{"formula": "nickel niobate", "sg": "#60", "xc": "PBE+D3", "remark": "D3 may have made this false", "formation energy from the elements [eV atom⁻¹]": -2.23}
{"formula": "rock-salt magnesium sulfide", "xc": "r2SCAN+rVV10", "static k value": 14.0, "observed": "static permittivity 11 (rock salt)"}